SevenNet-l3i5+D3(BJ) (machine-learned potential) run on monoclinic CsKSb2O4 [C2] (remark: doubtful: it relaxed to a cell whose proportions differ from the given one's by over 8%) finished: transverse speed of sound in a polycrystal = 1.502 km/s, elastic Debye temperature = 178.2 K
HSE06 run on tetragonal europium platinum silver germanide EuPtAgGe2 [I-4m2] (remark: not the ground state) finished: bulk modulus = 87 GPa
PBEsol run on monoclinic InNbO4 (indium orthoniobate) [C2/m] finished: static permittivity = 13
PBEsol run on W2MoSnC4 [P3m1] finished: bulk modulus = 198 GPa
mBEEF run on wurtzite beryllium selenide, +3% biaxial strain in the (11-20) plane finished: calculated band gap = 3.8 eV [experiment: unstrained BeSe (adamantine, F-43m): band gap = 4.3 eV (300 K)]
HSE06 run on trigonal niobium zirconium carbide NbZrC [P3m1] (remark: doubtful: it includes the strain energy of another functional's geometry) finished: energy of formation = -0.6 eV per atom
rMS-RPBEl run on monoclinic lithium scandium bismuth telluride Li2ScBiTe4 [P2/m] finished: hole mass (harmonic mean over directions) = 0.259 m_e
PBEsol run on monoclinic magnesium tantalum niobium nitride Mg4TaNbN6 [Cm], +2.4% biaxial strain in the (100) plane finished: lowest optical phonon at the zone centre (negative if imaginary) = 149.1 cm⁻¹, mean electronic relative permittivity = 5.532, long-wavelength refractive index (mean over directions) = 2.352
PBEsol run on orthorhombic SnGe5C2 [Cmm2], at 8 GPa finished: volume = 16 Å³ per atom
r²SCAN+SOC run on tetragonal yttrium platinum phosphide YPt3P [P4mm], -3% biaxial strain in the (001) plane, other dimensions held finished: density of states within about 0.2 eV of the Fermi level = 0.379 states/eV per atom, energy relative to the unstrained cell = 43.18 meV/atom, mean in-plane stress, positive in tension = -14.50 GPa
PBEsol+DMFT run on tetragonal intermetallic Co3Cu [P4/mmm] finished: largest lasting moment of a d shell in the paramagnet = 0.935 μB, largest instantaneous moment of a d shell = 1.650 μB, mass enhancement of the quasiparticles = 2.530
LDA+SOC run on tetragonal intermetallic BaCaAu2 [P4/mmm] (remark: doubtful) finished: mean Fermi velocity = 4.508 10⁵ m/s
r2SCAN run on TiNbSi4 [F222] finished: volume = 14 Å³ per atom
r2SCAN run on trigonal intermetallic LiPd2Cu9 [P-3m1] finished: lowest optical phonon at the zone centre (negative if imaginary) = 86.59 cm⁻¹
PBEsol run on cubic rubidium palladium copper chloride Rb2PdCuCl6 [Fm-3m] finished: volume = 23 Å³ per atom
r2SCAN run on rhombohedral Sn5SSe2Te2 [R3m], on the lattice of Pb5SSe2Te2 finished: calculated smallest direct gap = 0.429 eV